Simulation summary

## hydroxylated α-Al2O3(0001), with 15.3 bridging OH per nm², after replacing 15.3 OH per nm² by Cl, 1.37 nm² cell
rev-vdW-DF2//r2SCAN+rVV10 results
remark: a rebuilt layer, which a real surface needn't reach
shift of the vacuum level from the unmodified surface, relative to the potential deep in the slab: 2.44 eV